SnCd3Rh2Li4 (space group R3m, no. 160)
functional: r2SCAN+rVV10
magnetic moment: 0.00 μB per atom

RbNaIn2Te4 (space group R-3m)
functional: r2SCAN+rVV10
magnetic moment: 0.00 μB per atom

CuPr2TlO6 (space group P21/c, no. 14)
functional: DFT (r2SCAN)
remark: 4f moments left out
magnetic moment: 0.00 μB per atom

MnNi3O4 (space group I4/mmm, no. 139)
functional: r2SCAN+U
magnetic moment: 0.00 μB per atom

RbMnSe2 (space group I-4m2)
functional: r2SCAN+rVV10
magnetic moment: 1.00 μB per atom

LiSbSe2 (space group Cm, no. 8)
functional: DFT (r2SCAN)
magnetic moment: 0.00 μB per atom

Li2Ga2Se3S (space group P21)
functional: DFT (PBE)
magnetic moment: 0.00 μB per atom

CoRhZn2 (space group Fm-3m)
functional: DFT (PBEsol)
magnetic moment: 0.00 μB per atom

K3Sb2 (space group P4/mbm, no. 127)
functional: DFT (r2SCAN)
magnetic moment: 0.08 μB per atom

YLuTlCl7 (space group R3, no. 146)
functional: hybrid DFT (HSE06)
magnetic moment: 0.00 μB per atom

Mg4O3F2 (space group P-3m1, no. 164)
functional: vdW-DF3-opt2
magnetic moment: 0.00 μB per atom

Li5BiS4 (space group P21/m)
functional: r2SCAN+rVV10
magnetic moment: 0.00 μB per atom

AlBe4Cu (space group R-3m, no. 166)
functional: DFT (r2SCAN)
magnetic moment: 0.00 μB per atom

ilmenite-type MgGeO3 (space group R-3)
functional: DFT (PBE)
magnetic moment: 0.00 μB per atom

PtMnY (space group P4/nmm, no. 129)
functional: DFT (r2SCAN)
magnetic moment: 0.00 μB per atom

VZrH4 (space group P4/mmm, no. 123)
functional: DFT (r2SCAN)
magnetic moment: 0.32 μB per atom